crystal & space group & case & theory & formation energy from the elements [eV/atom] & experiment \\
\hline
β-cobalt & - & non-spin-polarized & DFT-r2SCAN & 0.50 & Co (β, fcc, Fm-3m): formation enthalpy 0.11 kcal/mol (298 K, relative to α hexagonal Co) \\
Mg2ScSbO6 & R3 & - & DFT-r2SCAN & -2.73 & - \\
Ta6AlSb & Pm-3 & - & DFT-r2SCAN & -0.16 & - \\
Ca$_{3}$ZrSi$_{2}$O$_{9}$ & No. 14 & - & DFT-r2SCAN & -3.40 & - \\